Simulation summary

Calculations on PbMnTaO5 in Pbam with DFT-r2SCAN yield a maximum local moment m_max of 3.20 μ_B, a magnetic polarization J of 0.00 T and a lowest energy among non-FM spin configurations, referenced to FM of -35 meV per magnetic atom.
With DFT-r2SCAN, we obtain for UNi2Si2 in I4/mmm a maximum local moment m_max of 2.13 μ_B, a magnetic polarization J of 0.00 T, a magnitude of the spin polarisation P at the Fermi energy of 0.00 % and a lowest energy among non-FM spin configurations, referenced to FM of -102 meV per magnetic atom.
Calculations on PaNiC2 in P4/nmm with DFT-r2SCAN yield a maximum local moment m_max of 0.59 μ_B, a magnetic polarization J of 0.00 T, a magnitude of the spin polarisation P at the Fermi energy of 0.00 % and a lowest energy among non-FM spin configurations, referenced to FM of -6.6 meV per magnetic atom.
Calculations on Ca9 Fe1 O10 in C2/m with DFT-HSE06 yield a maximum local moment m_max of 3.51 μ_B, a magnetic polarization J of 0.17 T and a lowest energy among non-FM spin configurations, referenced to FM of 0.0 meV per magnetic atom.